Formula & Symmetry & System & Theory & Remark & Result \\
\hline
(11$\bar{2}$0) Hf$_4$AuGaN$_2$ surface & P$\bar{6}$m2 & 8.0 Å thick film & r2SCAN & - & surface energy 2.02 J/m² \\
niobium diselenide & P6$_3$/mmc & lutetium replacing niobium (LuNb) (site 2 of 2), 1/12 substitution & PET-MAD-S 1.6 (machine-learned potential) & doubtful: it includes the strain energy of another functional's geometry & ΔE$_{sub}$ -1.18 eV \\
(1 0 0) AuAg$_8$ surface & I4/mmm & 8.6 Å thick film & HSE06 & - & computed electronic band gap 0.00 eV \\
CrSnO$_2$ & P6$_3$/mmc & - & LDA & - & spin polarization P close to the Fermi level 49.22 %; maximum local spin moment 3.043 Bohr magnetons \\